zinc blende ZnS (space group F-43m, No. 216), Re atom occupying a Zn lattice site (ReZn) | hybrid DFT (HSE06) | distance from the Re atom to its nearest neighbour, S (charge +3) 2.22 Å | displacement of the Re atom from the lattice site (charge +3) 0.05 Å | distance from the Re atom to its nearest neighbour, S (charge +2) 2.26 Å | displacement of the Re atom from the lattice site (charge +2) 0.04 Å | distance from the Re atom to its nearest neighbour, S (charge +1) 2.29 Å | displacement of the Re atom from the lattice site (charge +1) 0.02 Å